Calculated properties

* LiVO(PO4) (P-1): r2SCAN+U Pugh's ductility index (B/G) 1.73, longitudinal sound velocity 6.96 km/s, v$_t$ 3.98 km/s, Debye sound velocity v$_D$ 4.42 km/s, θ$_D$ 599 K, minimum lattice thermal conductivity κ$_{min}$ 1.7 W/m-K
* Ti-Ta-Mo compound Ti$_5$Ta$_5$Mo$_2$ (C2/m): r2SCAN meta-GGA (remark: metallic, and in good metals electrons carry most of the heat) Pugh's ductility index (B/G) 2.98, longitudinal sound velocity 4.75 km/s, v$_t$ 2.29 km/s, Debye sound velocity v$_D$ 2.57 km/s, θ$_D$ 297 K, minimum lattice thermal conductivity κ$_{min}$ 0.78 W/m-K